DFT results

Crystal & Symmetry & Theory & Calculated bandgap energy [eV] \\
\hline
trimeric F4OTc & - & HSE06 & 3.45 \\
trigonal OZr2 & P-3m1 & HSE06 & 0.00 \\